Calculated properties

amorphous In$_{2}$O$_{3}$, O atom (bonded to 3 In; to 4 In without the defect; 2.53 Å from the defect) at an O vacancy with one H 2.6 Å away (charge -1; as H on metal; the missing O was bonded to 4 In; the metals nearest to the vacant site are In at 1.8 Å, In at 2.1 Å, In at 2.3 Å, In at 3.0 Å and In at 3.9 Å)
functional: HSE06 on r2SCAN geometries
remark: such values missed their lab check; a learned potential made the glass; it may ionize in a larger cell; metals trap two of the electrons, and in HSE06 such forms are almost never as stable as charge +1
quadrupole coupling C_Q of ¹⁷O: -5.03 MHz

α-cristobalite SiO2(101) with 4.9 Si-CH3 per nm², O atom (in O4Ru; bonded to Ru, and to C of the surface) of reacted RuO4 (turned into CH3O4Ru (with CH3 from the slab, on Si)), coverage 0.61 per nm²
functional: PBEsol ΔSCF on r2SCAN+rVV10 geometries
remark: not checked against measurements; other products may be lower; less sure, as electrons probably drifted into a level that the hole pulls down
core-level O 1s binding-energy shift (relative to O bonded to Ru in gaseous RuO4): -1.67 eV

clean Mo(110), surface Mo atom (bonded to 10 Mo, and to N of the adsorbate; 0.1 Å above the adsorbate-free surface's top heavy atom) beside intact adsorbed (3-aminopropyl)triethoxysilane, surface coverage 0.65 nm⁻²
functional: r2SCAN on r2SCAN+rVV10 geometries
Bader charge of Mo (ground state): 0.20 e
Bader charge of Mo (with the core hole, counting its charge): -0.24 e

amorphous In-Ga-Zn oxide (In:Ga:Zn = 4:2:3), H atom (neighbours Ga at 1.62 Å (which has 2 O), In at 2.06 Å (5 O); nearest O at 2.36 and 2.48 Å) at an O vacancy with one H 2.8 Å away (charge 0; as H on metal; the missing O was bonded to 2 In and 1 Ga; the metals nearest to the vacant site are Ga at 1.8 Å, Ga at 2.3 Å, In at 2.4 Å, Zn at 2.5 Å and In at 2.9 Å)
functional: LAK on r2SCAN geometries
remark: a learned potential made the glass; it may ionize in a larger cell; this form is never the stable one in HSE06
net s spin on the atom (in its PAW sphere): 0.036 electrons

homogeneous gas-phase protolytic reaction between InCl$_{3}$ and HBr producing InBrCl$_{2}$ and HCl
functional: ωB97M-V//ωB97X-D3(BJ)
Eckart tunneling factor at the highest transition state (100 °C): 1
Eckart tunneling factor at the highest transition state (200 °C): 1
Eckart tunneling factor at the highest transition state (300 °C): 1
Eckart tunneling factor at the highest transition state (400 °C): 1

rearranged form of amorphous Si3N4 with NH2 and NH, one impact of a neutral 25 eV Ne atom, incident along the normal, on a line that passes 1.12 Å from N 4.2 Å below the top and 0.41 Å from Si 5.2 Å below the top, slab at 0 K
functional: r2SCAN molecular dynamics
remark: not checked against measurements; one trajectory, not a mean; a learned potential made the glass
number of the slab's bonds left broken: 0.00

Cl/Si$_{0.5}$Ge$_{0.5}$(100)-(2×1) (one Cl per dimer atom) + 13.1 O(ads) per nm², removal of one surface atom as GeO(g), 1.23 nm² surface cell
functional: r2SCAN+rVV10
remark: not checked against measurements; a rebuilt layer, which a real surface needn't reach; an upper bound; one random arrangement of the alloy
removal energy (at the easiest site found, with any ligands taken from the surface): 2.50 eV

Sc(acac)3 adsorbed on Al/Sc-terminated Al3Sc(111) precovered with 10.3 Sc per nm², 2.03 nm² cell, acac: acetylacetonate
functional: optB88-vdW//rev-vdW-DF2
remark: the same calculation in rev-vdW-DF2 missed its lab check on clean surfaces; the surface itself rearranges; it may split as it lands; it binds differently on the clean surface
change in adsorption energy from the clean surface (positive if weaker): -8.84 eV

TiO$_{2}$ in the rutile structure with Ti partially replaced by Zn and Sb (4 and 8, respectively, in 12 formula units), stress-free P42/mnm cell, most stable ordering found, in the frame of the ideal rutile cell with a ≤ b
functional: DFT (LDA)
remark: the same calculation in r2SCAN+rVV10 missed its lab check; undoped rutile TiO2 comes out much too soft
soft-mode frequency along a: 179 cm-1
soft-mode frequency along b: 179 cm-1
soft-mode frequency along c: 453 cm-1
soft-mode share of the ionic permittivity along a: 0.24
soft-mode share of the ionic permittivity along b: 0.24
soft-mode share of the ionic permittivity along c: 0.86

Ru(PF$_{2}$)(PF$_{3}$)$_{2}$* dissociation into Ru(PF$_{3}$)$_{2}$* and PF$_{2}$* on Ru(0001)
functional: harmonic transition-state theory on RPBE//rev-vdW-DF2
remark: a ligand is bound by another atom than usual
log10 of the backward rate constant in s⁻¹ (300 °C, per site at unit coverages): 9.0

cyclo[C(CH3)CH2CH2CHCH] adsorbed on Rh(100)
functional: rev-vdW-DF2
remark: this method missed its lab check
formation energy (against CH4(g) and H2(g)): 3.78 eV

zinc telluride, Zn-site vacancy, net spin moment: 1 μB for charge -1, 0 μB for charge -2
functional: HISS
remark: from an extrapolated curve; such barriers missed their lab check, and real ones can be far lower
classical capture barrier from the configuration-coordinate curves (hole capture at charge -2): 0.25 eV
Marcus capture barrier (hole capture at charge -2): 0.12 eV

prereaction complex for gas-phase formation of Al(CH$_{3}$O)$_{3}$ and C$_{2}$H$_{6}$ from Al(C$_{2}$H$_{5}$)(CH$_{3}$O)$_{2}$ and CH$_{3}$OH by protonolysis, singlet state
functional: ωB97M-V//ωB97X-D3(BJ)
remark: not checked against measurements
enthalpy at 298 K relative to the separated reactants: -90.3 kJ/mol

Si(100)-(2×1), with one H on each dimer atom, surface Si atom (bonded to 3 Si, and to V of the adsorbate; 0.1 Å above the adsorbate-free surface's top heavy atom) beside the adsorbed product of the step Si-H* + V(NMe2)4 → Si-V(NMe2)3* + HNMe2, coverage 0.85 per nm²
functional: r2SCAN on r2SCAN+rVV10 geometries
remark: the product may have lower forms
Bader charge of Si (ground state): -0.06 e
Bader charge of Si (with the core hole, counting its charge): -1.32 e

isolated Fe adatom on fully H-terminated diamond(111), one H per top C atom
functional: DFT-PBEsol
remark: the same calculation in r2SCAN+rVV10 missed its lab check on metal adatoms
adsorption energy from the free atom (negative if bound): -0.264 eV

clean Cu(100), F atom (bonded to 2 Cu of the surface) of adsorbed atomic F, surface coverage 0.99 nm⁻²
functional: r2SCAN ΔSCF on r2SCAN+rVV10 geometries
remark: not checked against measurements
core-level F 1s binding-energy shift (relative to F bonded to H in gaseous HF, after adding the adsorbate-free surface's work function): -6.92 eV
initial-state part of the F 1s shift (relative to F bonded to H in gaseous HF, after adding the adsorbate-free surface's work function): -1.35 eV
final-state (screening) part of the F 1s shift (relative to F bonded to H in gaseous HF, after adding the adsorbate-free surface's work function): -5.57 eV

Ti(OH)$_{3}$-OTi(OH)$_{3}$ + 2 HF reaction (aqueous, Ti-O cleavage, TiO$_{2}$ cluster model), extra explicit H2O: 3, etchant: 1 mol/L, preassociated, pathway: metal binds incoming ligand first
functional: ωB97M-V/SMD//B3LYP-D4
remark: this method missed its lab check; includes the metal's uptake of water; the metal may hold too few waters; forms with a further bridge, which can be much lower, were left out
Gibbs energy of the reactant complex relative to the separated reactants (25 °C): -19.3 kJ/mol
Gibbs energy of the first transition state relative to the separated reactants (Ti-F forms, 25 °C): -8.2 kJ/mol
Gibbs energy of the first intermediate relative to the separated reactants (with the bond whole and a new group other than water on the metal, 25 °C): -49.2 kJ/mol
Gibbs energy of the second transition state relative to the separated reactants (Ti-F forms, 25 °C): -30.0 kJ/mol
Gibbs energy of the second intermediate relative to the separated reactants (with the bond whole and a new group other than water on the metal, 25 °C): -89.8 kJ/mol
Gibbs energy of the third transition state relative to the separated reactants (Ti-O breaks, 25 °C): -43.4 kJ/mol

beta-gallium oxide (C2/m, monoclinic), Ga-site Al complexed with Ga-site Ca, charge +1, spin 1, on the Ga site with 6 O at a mean 2.00 Å and the Ga site with 6 O at a mean 2.00 Å, about C1 symmetry, nucleus: O with 1 Ga at 1.92 Å, 1 Al at 1.96 Å and 1 Ca at 2.31 Å, 3.71 Å from the atom with the most spin
functional: r2SCAN on HSE06 geometries
quadrupole coupling eQVzz/h of ¹⁷O: -11.1 MHz
net spin on the atom (in its Voronoi cell): 0.696 electrons

calcium fluoride (Fm-3m, cubic), interstitial Si, in the lowest-lying minimum on its diffusion path
functional: DFT-r2SCAN
remark: a rival form or path lies close; not checked against measurements
lowest principal value of the elastic dipole (positive if it expands the crystal) (charge 0): 17.2 eV
middle principal value of the elastic dipole (positive if it expands the crystal) (charge 0): 17.7 eV
highest principal value of the elastic dipole (positive if it expands the crystal) (charge 0): 19.7 eV

ferroelectric lithium tantalate, Ta-site Gd, at the chemical-potential limit giving the lowest formation energy, Δμ(Gd) = -8.28 eV, Δμ(Ta) = -8.51 eV (elemental references)
functional: r2SCAN with HSE06 band edges
remark: the guest's 4f shell is frozen; not checked against measurements
formation energy with Fermi level at valence band top (charge +2): 2.40 eV
formation energy with Fermi level at valence band top (charge -2): 7.30 eV
formation energy with Fermi level in mid gap: 1.86 eV

amorphous In-Ga-Zn oxide (In:Ga:Zn = 3:2:1), In atom (neighbours O at 2.14, 2.14, 2.15, 2.18 and 2.22 Å; nearest metal Ga at 3.03 Å; 2.02 Å from the defect) at an O vacancy (charge +2; the missing O was bonded to 3 In; nearest metals In at 2.0 Å, In at 2.3 Å, In at 2.4 Å, Ga at 3.1 Å and Ga at 3.4 Å)
functional: LAK ΔSCF on r2SCAN geometries
remark: not checked against measurements; a learned potential made the glass; without the cell's charged background, about 0.2 eV higher per unit of positive charge
core-level In 3d binding-energy shift (relative to its element's mean in the defect-free film): 0.79 eV

amorphous Ga-Zn-O with Ga:Zn = 1:1, Zn atom (bonded to 4 O; 2.69 Å from the defect) at interstitial H (charge +1; as a hydroxyl; nearest metals Ga at 2.4 Å, Zn at 2.6 Å, Zn at 2.6 Å, Ga at 2.6 Å and Zn at 2.7 Å)
functional: DFT-r2SCAN
remark: not checked against measurements; a learned potential made the glass; without the cell's charged background, about 0.2 eV higher per unit of positive charge; with the core hole its sign may differ
initial-state Zn 1s binding-energy shift (relative to its element's mean in the defect-free film): 0.20 eV
initial-state Zn 1s binding-energy shift (relative to the same atom without the defect): 0.06 eV

clean monoclinic HfO$_{2}$(001), ordered monolayer of the carboxylic acid C12H22O2 (R-COOH → RCOO* + H*, R = undec-10-enyl, H* on a surface anion), packing density 2.53 molecules/nm², 2 per supercell
functional: BEEF-vdW on rev-vdW-DF2 geometries
remark: not checked against measurements; the surface may rebuild to a lower form; includes a rearrangement of the surface
reaction energy per molecule (from the uncoated surface and the gas, negative if favourable): -2.64 eV

Os/Os(0001), single adatom at a B-type step
functional: transition-state theory on PBEsol with r2SCAN+rVV10's prefactor
remark: the same calculation in r2SCAN+rVV10 missed its lab check on barriers
rate per path of descending the step by a hop (25 °C): 76 s⁻¹
rate per path of descending the step by a hop (100 °C): 11000 s⁻¹
rate per path of descending the step by a hop (250 °C): 3.1e+06 s⁻¹
rate per path of descending the step by a hop (400 °C): 7.2e+07 s⁻¹